DFT results

Calculations on the elementary step *Al(acac) → *Al + *acac over Co(0001) (acac: acetylacetonate) with rev-vdW-DF2 (remark: this method puts whole depositions too far uphill) yield a reaction energy with each species adsorbed separately of 1.28 eV.
With r²SCAN+rVV10//rev-vdW-DF2, we obtain for the reaction AlH(CH3)* → AlH* + CH3* on Al-terminated γ-TiAl(110) (remark: this method puts whole depositions too far uphill; the slab's lower magnetic state isn't used) a reaction energy with each species adsorbed separately of 0.49 eV.
Calculations on the elementary step MoHOF3* + H* → MoOF3* + H2* on Mo(110) with r²SCAN+rVV10//rev-vdW-DF2 (remark: this method puts whole depositions too far uphill) yield a reaction energy with each species adsorbed separately of 0.45 eV.
Calculations on the reaction SiHN(C(CH3)(NCH3))(CH3)* → SiN(C(CH3)(NCH3))(CH3)* + H* on Sc/Si-terminated ScSi(010) (axes c < a < b) with r²SCAN+rVV10//rev-vdW-DF2 (remark: not checked against measurements; the program warned about an electronic state) yield a reaction energy with each species adsorbed separately of -0.21 eV.
With r²SCAN on r²SCAN+rVV10 geometries, we obtain for the reaction Si-O + HBr → Si-Br + H-O of one molecule with one Si-O bond in amorphous SiO2 (at one 1.63 Å bond picked for a low transition state, with the attacked Si bonded to 4 O, and the leaving O to 2 Si at an angle of 122° to the bond) (remark: the same calculation in r2SCAN+rVV10 missed its lab check on reaction energies; a learned potential made the glass) a net reaction energy E_rxn (reference: molecule in vacuum and empty glass matrix, negative values favorable) of 0.77 eV.
With r²SCAN+rVV10//rev-vdW-DF2, we obtain for the surface reaction Al(N(CH3)2)3(ads) + RuCl2(CO)3(ads) → Al(N(CH3)2)3Cl(ads) + RuCl(CO)3(ads) on Al-terminated RuAl(100) (remark: this method puts whole depositions too far uphill) a reaction energy with each species adsorbed separately of -0.93 eV.
Calculations on the reaction Ge (adatom) + Si (top layer) → Ge (top layer) + Si (adatom) (an adatom's exchange into the top layer) on clean Si(001)-(2×1) under +1.5% biaxial strain (cell cross-section 2.44 nm² parallel to the surface) with RPBE//r²SCAN+rVV10 (remark: not checked against measurements; a bare dimer is flat rather than buckled in some state; on this stretched face a flat dimer may be lower) yield a reaction energy (ΔE_rxn) of 0.64 eV.
With optB88-vdW//r²SCAN+rVV10, we obtain for the reaction [C4H9O3P]H* + MoO2Cl2 → [C4H9O3P]MoO2Cl* + HCl at a full inhibitor layer of butylphosphonic acid (bound by BuPO3H2 + OH* → PC4H10O3* + H2O; 3.3 per nm²) on amorphous HfO2 film surface with an areal OH density of 6.7/nm² (cell footprint 1.19 nm²) (remark: not checked against measurements; one patch of a glass that a learned potential made) a ΔE, separated reactants → adsorbed products of -0.39 eV.